Calculated properties

clean GaN(10-10) surface, ordered monolayer of the sulfonic acid C4H10O3S (R-SO3H → RSO3* + H*, R = butyl, H* on a surface anion), coverage 3.04 molecules nm⁻², 1 per surface cell | rev-vdW-DF2 (remark: not checked against measurements) | reaction energy per molecule (from the uncoated surface and the gas, negative if favourable): -4.10 eV | reaction energy per area (from the uncoated surface and the gas, negative if favourable): -12.5 eV/nm²
CHCHCHC(ads) → CHCHC(ads) + CH(ads) on Mo/Si-terminated t-MoSi2(110) | rev-vdW-DF2 (remark: not checked against measurements) | reaction energy (each species adsorbed separately): -0.82 eV
cubic Y2O3, (O_i–O_i) defect complex, charge +1, spin 1/2, about C1 symmetry, nucleus: Y with 6 O at 2.16 to 2.32 Å, 2.3 Å from the atom with the most spin | r2SCAN on HSE06 geometries (remark: the isotropic part lacks core polarization) | isotropic ⁸⁹Y hyperfine coupling a: 3.24 MHz | axial ⁸⁹Y hyperfine coupling b (A∥ = a + 2b): -0.14 MHz
ZB GaAs, Pd_Ga defect, charge 0, spin 3/2, about Td symmetry, nucleus: Ga with 4 As at 2.45 to 2.46 Å, 3.99 Å from the atom with the most spin, mean of 12 alike | PBEsol on HSE06 geometries (remark: the ground state is unsure) | net spin on the atom (in its Voronoi cell): 0.026 electrons
H-terminated Si(100)-(2×1) with one H per dimer atom, reaction Si-H* + InCl3 → Si-InCl2* + HCl (ligand exchange on a hydrogen-ended surface), 1.18 nm² surface cell | r2SCAN+rVV10 (remark: its k-points omit Γ, so the gap may be too wide; other bonds change too) | highest occupied level of the slab (after the step, with any gaseous product gone, relative to vacuum): -6.07 eV | lowest unoccupied level of the slab (after the step, with any gaseous product gone, relative to vacuum): -4.38 eV
the product complex of the gas-phase abstraction Pt(CH3)2(cod) + O → Pt(cyclo[CH2CH2CHCHCH2CHCHCH])(CH3)2 + OH, triplet; cod: 1,5-cyclooctadiene | ωB97M-V//ωB97X-D3(BJ) (remark: not checked against measurements) | enthalpy at 298 K relative to the separated reactants: -131.5 kJ/mol
Ga–P oxidation by H2O2(aq) in GaP modeled as the Ga(OH)2(H2O)-PH2 cluster, stepwise oxidation mechanism, 4 additional explicit waters, etchant concentration 1 mol/L | PBE0-D3(BJ)/SMD//B3LYP-D4 (remark: this method missed its lab check; includes the metal's uptake of water; the metal may hold too few waters) | Gibbs energy of the reactant complex relative to the separated reactants (25 °C): -17.4 kJ/mol | Gibbs energy of the first transition state relative to the separated reactants (Ga-O forms and 2 H transfers, 25 °C): 25.3 kJ/mol | Gibbs energy of the first intermediate relative to the separated reactants (with the bond whole and a new group other than water on the metal, 25 °C): -10.4 kJ/mol | Gibbs energy of the second transition state relative to the separated reactants (2 H transfers, 25 °C): 47.6 kJ/mol | Gibbs energy of the second intermediate relative to the separated reactants (with the bond whole and a new group other than water on the metal, 25 °C): 12.4 kJ/mol | Gibbs energy of the third transition state relative to the separated reactants (P-O forms, Ga-P breaks, O-O breaks and H transfer, 25 °C): 79.0 kJ/mol
amorphous phase of Zr2Al2O7, reaction Zr-O + H2 → Zr-H + H-O of one molecule with one Zr-O bond, for a single typical 2.21 Å bond, target Zr 7-fold coordinated by O, leaving O attached to 2 Al and 1 Zr at 97° and 139° to the bond | PBE0-D3(BJ) on r2SCAN+rVV10 geometries (remark: a learned potential made the glass) | calculated gap of the cell at Γ (before the molecule comes): 6.20 eV | calculated gap of the cell at Γ (with the molecule beside it, before it reacts): 6.25 eV
antipolar orthorhombic (Pbca) HfO2 doped with 12.5 cat.% Gd, charge-compensated by oxygen vacancies on 3.12% of the O sites, epitaxially strained to the (111) plane of the polar phase at -2% biaxial strain, in its own lowest-energy orientation, single Hf28Gd4O62 SQS | r2SCAN+rVV10 (remark: not checked against measurements) | shortest edge of the pseudocubic cell: 5.048 Å | middle edge of the pseudocubic cell: 5.092 Å | longest edge of the pseudocubic cell: 5.190 Å
luzonite Ga3AlAs4 in #215, Li_Al defect, alloy with ordered site occupancies | DD-RSH-CAM (remark: a further charge may be stable) | highest stable charge: 0.00 e | lowest stable charge: -2 e
gaseous ZnCpEt, name: (cyclopentadienyl)(ethyl)zinc | G0W0@ωB97X-D3(BJ)//ωB97X-D3(BJ) | binding energy of occupied level 1 (counted from the highest, with levels of like energy grouped): 8.7 eV
Ru(0001), with a quarter layer of O in hcp hollows (2×2), C atom (bonded to 2 H, N and C) of intact adsorbed HNEtMe, coverage 0.99 per nm² | r2SCAN+rVV10 | bond length C-H: 1.09 Å | bond length C-N: 1.49 Å | bond length C-C: 1.52 Å | height above the adsorbate-free surface's top heavy atom: 1.8 Å
gaseous InMeCl, name: chloro(methyl)indium | G0W0@ωB97X-D3(BJ)//ωB97X-D3(BJ) (remark: not checked against measurements) | binding energy of occupied level 7 (counted from the highest, with levels of like energy grouped): 13.7 eV | binding energy of occupied level 8 (counted from the highest, with levels of like energy grouped): 14.6 eV | binding energy of occupied level 9 (counted from the highest, with levels of like energy grouped): 22.2 eV | binding energy of occupied level 10 (counted from the highest, with levels of like energy grouped): 23.5 eV | binding energy of occupied level 11 (counted from the highest, with levels of like energy grouped): 24.9 eV | binding energy of occupied level 12 (counted from the highest, with levels of like energy grouped): 24.9 eV
Si0.5Ge0.5(100) passivated with OH on the Si end and H on the Ge end of every dimer, switching sides from one dimer to the next in the row, N atom (in N2, which has no bond to the surface; bonded to N; accepting an H bond from O; one of 2 alike) of reacted N2O (split into N2 (with no bond to the surface) and O (on Si)), adsorbed at an areal density of 0.82/nm² | PBEsol ΔSCF on r2SCAN+rVV10 geometries (remark: one random arrangement of the alloy; other products may be lower; less sure, as electrons probably drifted into a level that the hole pulls down; a charge-transfer final state, so the main line may lie higher) | core-level N 1s binding energy (from the vacuum level of the adsorbate-free surface, calibrated to one measured line): 405.67 eV
cubic BN (F-43m) containing 2.7×10²¹ cm⁻³ substitutional O on N sites (3.12% site fraction), ordered doping, neutral -43m-symmetry centers, lattice parameters constrained to those of the undoped r2SCAN crystal | r2SCAN (remark: not checked against measurements) | mean nearest-neighbor distance of O: 1.661 Å | displacement of O from the lattice site: 0.00 Å | mean nearest-neighbor distance of the replaced atom in the undoped host: 1.563 Å
the reaction CH3CH2OH* → CH2CH2OH* + H* on Rh(111) precovered with 9.9 F per nm², 1.01 nm² cell | RPBE//rev-vdW-DF2 | activation barrier from the adsorbed reactant: 1.46 eV | reverse activation barrier from the separately adsorbed products: 0.31 eV | energy of the transition state less that on the clean surface, both relative to the gas: -0.28 eV
cubic TaN in #225, free-standing (111) slab, 1.91 nm thick,, conduction along [10-1] at 300 K, 15 layers of atoms, each face ending in tantalum | PBEsol on rescaled r2SCAN geometries (remark: not checked against measurements) | ballistic conductance per width (Fermi level shifted by -0.2 eV): 21.8 G₀/nm | ballistic conductance per width (Fermi level shifted by -0.1 eV): 22.3 G₀/nm | ballistic conductance per width (Fermi level shifted by +0.1 eV): 24.4 G₀/nm | ballistic conductance per width (Fermi level shifted by +0.2 eV): 24.4 G₀/nm
magnesium- and germanium-codoped wurtzite AlN, with 4.17% and 4.17% of cation sites occupied, respectively, unstressed, one Al44Mg2Ge2N48 SQS, uniform polarity inversion across the flat-layer hexagonal state | r2SCAN+rVV10 | mean travel of the anions relative to the cations: 1.183 Å | effective charge of an anion over its travel: -2.97 e
TS geometry for migration of atomic nitrogen into Nb(110), 1.6 N atoms per nm², between the lowest-energy surface and subsurface (depth ≤ 2.15 Å) sites | rev-vdW-DF2 | vibrational frequency of N in the fixed host (lower of two modes across the path): 415 cm⁻¹ | vibrational frequency of N in the fixed host (higher of two modes across the path): 639 cm⁻¹
fluorinated monoclinic HfO2(-111) surface with 18.3 F atoms per nm², recoil ejection of HfF from the surface, single-trajectory MD, 12.42 eV recoil of the whole HfF group along the outward surface normal, 4 Hf-O and 4 Hf-F bonds to the surface, Hf 2.02 Å below the highest atom, 1.31 nm² cell, 0 K, departing fragment including ligands taken along by the kicked atoms and excluding any that broke off | r2SCAN molecular dynamics (remark: may be off, as the trajectory didn't conserve energy well) | magnetic moment within the departing fragment's atomic spheres (at 15.71 fs): 0.00 μB | magnetic moment within the departing fragment's atomic spheres (at 32.27 fs): 0.00 μB | magnetic moment within the departing fragment's atomic spheres (at 47.99 fs): 0.00 μB | magnetic moment within the departing fragment's atomic spheres (at 67.23 fs): 0.00 μB | magnetic moment within the departing fragment's atomic spheres (at 85.19 fs): 0.00 μB | magnetic moment within the departing fragment's atomic spheres (at 109.19 fs): 0.00 μB
V-doped rutile TiO2 (4 V on Ti sites and 1 Ti vacancy per 12 formula units), lowest in energy of the arrangements tried, relaxed to σij = 0, P1 space group, indexed on the ideal rutile cell with a ≤ b | PBEsol (remark: the same calculation in PBEsol on the r2SCAN+rVV10 structure missed its lab check) | optical permittivity along a: 7.12 | optical permittivity along b: 7.10 | optical permittivity along c: 8.22
hexagonal La2O3 in #164, (Ge_La–F_O) defect complex, charge -1, spin 1/2, on the O site with 4 La at a mean 2.39 Å, about C1 symmetry, nucleus: O with 1 Ge at 1.93 Å and 3 La at 2.37 to 2.56 Å, 1.93 Å from the atom with the most spin | HSE06 (remark: this charge is never the stable one) | net p spin on the atom (in its PAW sphere): 0.046 electrons
HfZrO4 in #7, (H_i–C_O) defect complex, on the O sublattice with 2 Hf and 2 Zr neighbours, average bond length 2.19 Å, total magnetization 1 μB for q = -2 and 0 μB for q = -3, in a metastable structure at q = -2 | r2SCAN (remark: one charge is never the lowest (negative U); the host also self-traps holes; such energies were too low in their lab check) | vertical emission energy if radiative (hole capture at charge -3): 1.36 eV | vertical photoionization energy (hole release from charge -2): 3.16 eV
reaction Ni(dmap)* → Ni* + dmap* on Al-terminated NiAl(100), dmap: 1-dimethylamino-2-propoxide | harmonic transition-state theory on RPBE//rev-vdW-DF2 | log10 of the forward rate constant in s⁻¹ (200 °C): 7.0 | log10 of the forward rate constant in s⁻¹ (300 °C): 8.1 | log10 of the forward rate constant in s⁻¹ (400 °C): 8.9 | log10 of the backward rate constant in s⁻¹ (300 °C, per site at unit coverages): 9.7